CClN [Pmmn], at 3 GPa
functional: HSE06+BSE
binding energy of the lowest direct exciton: 2.918 eV
energy of the lowest bright exciton: 5.256 eV
refractive index at 589 nm with excitons: 1.831